DFT results

r²SCAN ΔSCF on r²SCAN+rVV10 geometries gives a surface Hf atom (bonded to 6 O, and to N of the adsorbate; 0.9 Å below the adsorbate-free surface's top heavy atom) beside the adsorbed product of the step O-H* + O-Hf(C5H5)(NMe2)2* → (O)2Hf(C5H5)(NMe2)* + HNMe2 (earlier: HfCp(NMe2)3 binds at O-H and loses NMe2 as HNMe2) on hydroxylated monoclinic HfO2(001), with 7.6 bridging OH per nm² (coverage 0.95 per nm²) (remark: its lab check passed, but had no case like this; the product may have lower forms; less sure for a transition metal in a compound) a Hf 4f7/2 CLS relative to the substrate component of -0.06 eV, a Hf 4f7/2 core-level shift excluding final-state screening, relative to the same line of the substrate of -0.12 eV and a final-state contribution to the Hf 4f7/2 core-level shift relative to the substrate peak of 0.06 eV.